Computed values

When a Zn monovacancy in wurtzite zinc monoxide (charge 0, spin 1, about Cs symmetry, nucleus: Zn with 4 O at 1.94 to 2.00 Å, 2.0 Å from the atom with the most spin, mean of 2 alike, the lower in isotropic coupling's size of 2 such) is calculated with DD-PBE0 on HSE06 geometries, the ⁶⁷Zn electric quadrupole coupling e²qQ/h is 17.1 MHz and the net spin within the atom's Voronoi cell is 0.005 electrons.
When substitutional Hg on the Ga site in InGaZnO4 (indium gallium zinc oxide) in P2/m (Ga and Zn ordered in rows, charge 0, spin 1/2, about Cs symmetry, nucleus: Zn with 5 O at 1.98 to 2.18 Å, 2.07 Å from the atom with the most spin, mean of 2 alike) is calculated with PBEsol on HSE06 geometries, the ⁶⁷Zn electric quadrupole coupling e²qQ/h is 14.1 MHz and the net spin within the atom's Voronoi cell is 0.006 electrons.